Computed values

formula	space group	system	theory	remark	average DOS within approximately ±0.4 eV of the Fermi level [states/eV per atom]
Mo3Ag	P2/m	neutral Ag-on-Mo antisite (14-fold site), 24-atom cell	DFT (LDA)	-	0.755
HfTi3Si2Ge2	No. 6	Ta atom occupying a Ti lattice site (site 3 of 3), doped with 8.33% tantalum	DFT-PBE	doubtful: the average over energy may be far from the value at the Fermi level itself, and can even change the other way	0.469